Calculated properties

PdP2S6 in #5; PET-MAD-S 1.6+D3(BJ) (machine-learned potential); lowest optical phonon at the zone centre (negative if imaginary) 106.4 cm⁻¹
Sc2Zn3Al in P63/mmc; DFT-PBEsol; lowest optical phonon at the zone centre (negative if imaginary) 91.98 cm⁻¹
PtAg2Cu3 in #160; EAM (force field); lowest optical phonon at the zone centre (negative if imaginary) 35.60 cm⁻¹
ZrRh3Ge2 in #194; MACE-MPA-0 (machine-learned potential); lowest optical phonon at the zone centre (negative if imaginary) 63.07 cm⁻¹
V8AlGe2 in #12; MACE-MPA-0 (machine-learned potential); lowest optical phonon at the zone centre (negative if imaginary) 112.2 cm⁻¹
KNa4I5 in Immm; PET-OMat-S (machine-learned potential); lowest optical phonon at the zone centre (negative if imaginary) 27.97 cm⁻¹
Pt3Cu4Al in R3m; EAM (force field); lowest optical phonon at the zone centre (negative if imaginary) 32.73 cm⁻¹
Pb5SSe3Te in #8; DFT-PBEsol; lowest optical phonon at the zone centre (negative if imaginary) 35.08 cm⁻¹
Nb5Te in #65; DFT-PBEsol; lowest optical phonon at the zone centre (negative if imaginary) 64.76 cm⁻¹
AuZn5 in #11; DFT-PBEsol; lowest optical phonon at the zone centre (negative if imaginary) 45.90 cm⁻¹
Cd5HgTe6 in #5; Stillinger-Weber (force field); lowest optical phonon at the zone centre (negative if imaginary) 56.28 cm⁻¹
LuBiO4 in #13; SevenNet-l3i5 (machine-learned potential) (remark: doubtful); lowest optical phonon at the zone centre (negative if imaginary) 54.74 cm⁻¹
B5P2AsSb2 in #44; DFT-PBEsol; lowest optical phonon at the zone centre (negative if imaginary) 98.65 cm⁻¹
CsRbLa2O4 in #187; SevenNet-l3i5 (machine-learned potential); lowest optical phonon at the zone centre (negative if imaginary) 31.03 cm⁻¹
RbAlO2 (rubidium aluminate) in #122; DFT-PBEsol; lowest optical phonon at the zone centre (negative if imaginary) 68.64 cm⁻¹
Na4AgCl5 in #166; PET-MAD-S 1.6 (machine-learned potential); lowest optical phonon at the zone centre (negative if imaginary) 46.46 cm⁻¹